First-principles data

According to RPBE, O diffusion along the coincidence interface of Ru(0001) with O-terminated α-quartz SiO2(0001) (coincidence-site match of 13:4 surface cells, θ = 13.9°, SiO2 strain -0.9%, -0.9%) (remark: the same calculation in r2SCAN missed its lab check; an idealized interface) has an energy of the substitutional O above the most stable state of O there of 1.17 eV.